Computed values

Ni2Si (Pnma) was studied in TASK (remark: not checked against measurements), where its ballistic conductance per unit area across the (111) plane equals 0.674 ×10¹⁵ S/m² and its average Sharvin conductance per unit area over all plane orientations equals 0.662 ×10¹⁵ S/m².
Within LAK, YCu$_2$Si$_2$ (yttrium copper silicide) (No. 139) (remark: not checked against measurements) is found to have a ballistic conductance per unit area across the (001) plane of 0.463 ×10¹⁵ S/m², a ballistic conductance per unit area across the (100) plane of 0.451 ×10¹⁵ S/m², a ballistic conductance per unit area across the (110) plane of 0.425 ×10¹⁵ S/m², a ballistic conductance per unit area across the (101) plane of 0.457 ×10¹⁵ S/m², a ballistic conductance per unit area across the (111) plane of 0.432 ×10¹⁵ S/m² and an average Sharvin conductance per unit area over all plane orientations of 0.456 ×10¹⁵ S/m².
Within HSE06, ZrCuGe (zirconium copper germanide) (No. 62) (r2SCAN-relaxed structure, b < a < c) is found to have a ballistic conductance per unit area across the (001) plane of 0.309 ×10¹⁵ S/m², a ballistic conductance per unit area across the (100) plane of 0.441 ×10¹⁵ S/m², a ballistic conductance per unit area across the (010) plane of 0.336 ×10¹⁵ S/m², a ballistic conductance per unit area across the (110) plane of 0.356 ×10¹⁵ S/m², a ballistic conductance per unit area across the (101) plane of 0.411 ×10¹⁵ S/m² and a ballistic conductance per unit area across the (011) plane of 0.331 ×10¹⁵ S/m².
Within HSE06, FeB-type YPt (crystal structure from r²SCAN, cell edges b, c, a in order of increasing length) is found to have a ballistic conductance per unit area across the (111) plane of 0.467 ×10¹⁵ S/m².
the Sc-Ag-Sn compound ScAgSn (No. 189) (structure optimized with r2SCAN) was studied in LAK, where its ballistic conductance per unit area across the (0001) plane equals 0.145 ×10¹⁵ S/m², its ballistic conductance per unit area across the (10$\bar{1}$0) plane equals 0.0907 ×10¹⁵ S/m², its ballistic conductance per unit area across the (11$\bar{2}$0) plane equals 0.0885 ×10¹⁵ S/m² and its ballistic conductance per unit area across the (10$\bar{1}$1) plane equals 0.134 ×10¹⁵ S/m².
Within HSE06, Sr3Al2Sn2 (Immm) (r2SCAN structure, axes a < b < c) is found to have a ballistic conductance per unit area across the (111) plane of 0.201 ×10¹⁵ S/m².
Within LAK, ScGe (scandium germanide) (No. 63) (structure optimized with r2SCAN, axes chosen so that b > a > c) is found to have a ballistic conductance per unit area across the (001) plane of 0.781 ×10¹⁵ S/m², a ballistic conductance per unit area across the (100) plane of 0.226 ×10¹⁵ S/m², a ballistic conductance per unit area across the (010) plane of 0.320 ×10¹⁵ S/m², a ballistic conductance per unit area across the (110) plane of 0.249 ×10¹⁵ S/m², a ballistic conductance per unit area across the (101) plane of 0.582 ×10¹⁵ S/m² and a ballistic conductance per unit area across the (011) plane of 0.734 ×10¹⁵ S/m².
Within r2SCAN+SOC, cubic Laves phase YPt$_2$ (structure optimized with r2SCAN) is found to have a ballistic conductance per unit area across the (001) plane of 0.310 ×10¹⁵ S/m², a ballistic conductance per unit area across the (110) plane of 0.312 ×10¹⁵ S/m² and a ballistic conductance per unit area across the (111) plane of 0.321 ×10¹⁵ S/m².
Within HSE06, SrCd$_2$Ge$_2$ (strontium cadmium germanide) (No. 139) (structure optimized with r2SCAN) is found to have a ballistic conductance per unit area across the (001) plane of 0.407 ×10¹⁵ S/m², a ballistic conductance per unit area across the (100) plane of 0.297 ×10¹⁵ S/m², a ballistic conductance per unit area across the (110) plane of 0.307 ×10¹⁵ S/m², a ballistic conductance per unit area across the (101) plane of 0.317 ×10¹⁵ S/m² and a ballistic conductance per unit area across the (111) plane of 0.317 ×10¹⁵ S/m².
Within HSE06, Ti3Rh5 (Pbam) (r2SCAN structure, axes c < a < b) is found to have a ballistic conductance per unit area across the (111) plane of 0.380 ×10¹⁵ S/m².
the La-Pt-Ga compound LaPtGa (No. 62) (r2SCAN-relaxed structure, b < a < c) was studied in PBEsol, where its ballistic conductance per unit area across the (001) plane equals 0.299 ×10¹⁵ S/m², its ballistic conductance per unit area across the (100) plane equals 0.325 ×10¹⁵ S/m², its ballistic conductance per unit area across the (010) plane equals 0.359 ×10¹⁵ S/m², its ballistic conductance per unit area across the (110) plane equals 0.368 ×10¹⁵ S/m², its ballistic conductance per unit area across the (101) plane equals 0.316 ×10¹⁵ S/m² and its ballistic conductance per unit area across the (011) plane equals 0.352 ×10¹⁵ S/m².
Within r²SCAN, Y3Au2 (P4/mbm) (r2SCAN structure) is found to have a ballistic conductance per unit area across the (001) plane of 0.344 ×10¹⁵ S/m², a ballistic conductance per unit area across the (100) plane of 0.296 ×10¹⁵ S/m², a ballistic conductance per unit area across the (110) plane of 0.279 ×10¹⁵ S/m², a ballistic conductance per unit area across the (101) plane of 0.344 ×10¹⁵ S/m² and a ballistic conductance per unit area across the (111) plane of 0.338 ×10¹⁵ S/m².